Computed values

When mercury-site ruthenium in stannite Cu₂HgSiTe₄ (space group I4̄2m) (site fraction 1/4) is calculated with OFR2 (remark: doubtful: it includes the strain energy of another functional's geometry), the ΔE_sub is 1.73 eV.